[revTPSS] tetragonal AlCuPt2 (#123): average DOS within approximately ±0.2 eV of the Fermi level = 0.183 states/eV per atom, mean Fermi speed = 6.161 10⁵ m/s
[SevenNet-l3i5 (machine-learned potential)] BaPbZr2O6 (Cm), -0.75% biaxial strain in the (100) plane: strain energy = 1.303 meV/atom, mean in-plane stress (negative in compression) = -1.901 GPa
[GGA-PBE] rutile-type tungsten dioxide: elastic stiffness constant C33 = 505.4 GPa, elastic stiffness constant C44 = 150.4 GPa, ν_VRH = 0.276
[PBE+D3(BJ)] hexagonal InSn (#194), under biaxial strain of -0.5% in the (11-20) plane (remark: doubtful): average DOS within approximately ±0.2 eV of the Fermi level = 0.563 states/eV per atom, mean Fermi speed = 10.60 10⁵ m/s